Simulation summary

| crystal | symmetry | system | functional | remark | result |
|---|---|---|---|---|---|
| PdNi | R-3m | - | DFT-HSE06 | - | N(E) within ~0.4 eV of E$_F$ 0.351 states/eV per atom; spin polarization ratio near the Fermi energy -34.61 %; highest spin magnetic moment among all atomic sites 1.177 μB |
| B$_6$AlP$_5$As$_2$ | R3m, No. 160 | - | DFT-HSE06 | - | N(E) within ~0.4 eV of E$_F$ 0.106 states/eV per atom |
| Ti$_3$AlC$_2$ MAX phase | - | - | r2SCAN+SOC | - | N(E) within ~0.4 eV of E$_F$ 0.300 states/eV per atom |
| Na2ScMnSe4 | P2/m | - | DFT-HSE06 | - | N(E) within ~0.4 eV of E$_F$ 0.155 states/eV per atom; spin polarization ratio near the Fermi energy 94.92 %; highest spin magnetic moment among all atomic sites 4.291 μB |
| LiInMn$_2$Sn$_2$ | Imma, No. 74 | - | DFT-r2SCAN | doubtful: two programs disagree under PBEsol | N(E) within ~0.4 eV of E$_F$ 0.454 states/eV per atom |
| Hf2SnSb3 | P-4m2 | - | AM05 | - | N(E) within ~0.4 eV of E$_F$ 0.351 states/eV per atom |
| Y$_6$C$_2$NO$_3$ | C2/m, No. 12 | at 6 GPa | DFT-r2SCAN | - | N(E) within ~0.4 eV of E$_F$ 0.129 states/eV per atom |
| Pt$_3$S$_2$Se$_2$Te$_2$ | Cm, No. 8 | - | DFT-HSE06 | - | N(E) within ~0.4 eV of E$_F$ 0.197 states/eV per atom |
| Y$_3$Cu$_2$PdIn$_3$ | P$\bar{6}$2m, No. 189 | - | DFT (LDA) | - | N(E) within ~0.4 eV of E$_F$ 0.582 states/eV per atom |
| La$_2$Rh$_2$Ag | P2/m, No. 10 | - | HISS | - | N(E) within ~0.4 eV of E$_F$ 0.419 states/eV per atom |
| Zn$_3$Pt$_6$CoNi$_2$ | C2/m, No. 12 | on the lattice of Mg3Pt6CoNi2 | DFT (LDA) | - | N(E) within ~0.4 eV of E$_F$ 0.911 states/eV per atom; spin polarization ratio near the Fermi energy -32.07 %; highest spin magnetic moment among all atomic sites 1.800 μB |
| SrCaCoAl | Cm | - | WC | - | N(E) within ~0.4 eV of E$_F$ 0.871 states/eV per atom |
| ZnLa$_2$N$_2$ | I4/mmm, No. 139 | - | TASK | - | N(E) within ~0.4 eV of E$_F$ 0.294 states/eV per atom |
| Ca$_6$Mg$_2$Cu$_3$Ag | I4mm, No. 107 | - | DFT-PBEsol | - | N(E) within ~0.4 eV of E$_F$ 0.727 states/eV per atom; Hill shear modulus 17.20 GPa; VRH-averaged elastic modulus E 44.23 GPa; maximum phonon frequency at Γ (simulation cell) 207.7 cm⁻¹; energy of mixing ΔE$_{mix}$ (reference states: Ca$_3$MgAg$_2$ and Ca$_3$MgCu$_2$, both in space group P4/mmm) 4.282 meV/atom; ν$_H$ 0.286 |
| TaV3Nb2Ru2 | Fmmm | - | DFT-r2SCAN | - | N(E) within ~0.4 eV of E$_F$ 0.623 states/eV per atom; maximum phonon frequency at Γ (simulation cell) 295.6 cm⁻¹; energy of mixing ΔE$_{mix}$ (reference states: Ta$_2$NbRu and V$_2$NbRu, both in space group P4/mmm) 33.65 meV/atom |
| Co$_6$ZnGaGe$_4$ | P6/mmm, No. 191 | - | DFT-PBEsol | - | N(E) within ~0.4 eV of E$_F$ 0.873 states/eV per atom; spin polarization ratio near the Fermi energy -10.79 %; highest spin magnetic moment among all atomic sites 0.465 μB |